{"formula": "Zn₂TlRbP₂", "sg": "P-3m1, No. 164", "xc": "DFT-LDA", "theoretical band gap [eV]": 0.44}
{"formula": "ZnCa₄Se₅", "sg": "R-3m, No. 166", "xc": "GGA-PBEsol", "energy of formation [eV/atom]": -1.68}
{"formula": "NiLaBaSbO₆", "sg": "Cm, No. 8", "xc": "M08-SO", "net moment [μB/atom]": 0.20}
{"formula": "Pt₆CrV", "sg": "P-6m2, No. 187", "xc": "HSE", "density of states within about 0.2 eV of the Fermi level [states/eV per atom]": 0.662, "spin polarisation near the Fermi level [%]": 47.48, "largest spin moment on one atom [μB]": 3.499}
{"formula": "TaCa₂O₃", "sg": "Immm, No. 71", "case": "at 16 GPa", "xc": "r²SCAN", "volume [Å³/atom]": 11.3}
{"formula": "SnGaNb₆", "sg": "Pm-3, No. 200", "xc": "AM05", "remark": "doubtful: it includes the strain energy of another functional's geometry", "energy of formation [eV/atom]": -0.19}
{"formula": "Zn₃Pd₂", "sg": "P-3m1, No. 164", "case": "+2% biaxial strain in the (0001) plane", "xc": "DFT-LDA", "density of states within about 0.2 eV of the Fermi level [states/eV per atom]": 0.366, "energy relative to the unstrained cell [meV/atom]": 8.598, "mean in-plane stress, positive in tension [GPa]": 4.629}
{"formula": "Mo3S4Te2", "sg": "P-3m1", "xc": "TPSS", "remark": "doubtful: it includes the strain energy of another functional's geometry", "energy of formation [eV/atom]": -0.41}
{"formula": "PdPt₂Ta", "sg": "Pmmn, No. 59", "case": "-0.8% biaxial strain in the (001) plane", "xc": "SevenNet-l3i5 (machine-learned potential)", "energy relative to the unstrained cell [meV/atom]": 1.877, "mean in-plane stress, positive in tension [GPa]": -2.402}
{"formula": "CS₁₄", "sg": "R-3m, No. 166", "case": "at 0.5 GPa", "xc": "TASK", "theoretical smallest direct gap [eV]": 3.306}
{"formula": "B20 CrGe", "sg": "P213", "case": "+0.75% uniaxial strain along [111]", "xc": "HSE", "net moment [μB/atom]": 1.79}
{"formula": "ZrHfCu₄Se₆", "sg": "Pm, No. 6", "case": "-1.6% uniaxial strain along [010]", "xc": "HSE06+D3(BJ)", "theoretical smallest direct gap [eV]": 1.000}